First-principles data

According to DFT-PBEsol, CsScS2 (R-3m) has a bulk modulus of 51 GPa.
According to MACE-MPA-0 (machine-learned potential), Cs1 Ga1 In1 O4 Rb1 (I-4, #82) has a bulk modulus of 51 GPa.